formula, space group, case, theory, electron band mass [m_e]
Cd2Zn6S5Se3, P3m1, +0.5% biaxial strain in the (11-20) plane, DFT-PBEsol, 0.12